Computed values

crystal, theory, remark, result
SrTiO3(100) [Pm-3m] deposited on LaCuOS(102) [P4/nmm], r²SCAN+rVV10, -, ideal work of separation (W_sep) 1.49 J/m2; shortest interatomic distance across the interface 1.94 Å; dipole potential step across the interface 0.623 eV
TaN(10-10) [P-6m2] deposited on SrTe(100) [Fm-3m], r²SCAN+rVV10, this method failed a lab check: work of separation, ideal work of separation (W_sep) 0.556 J/m2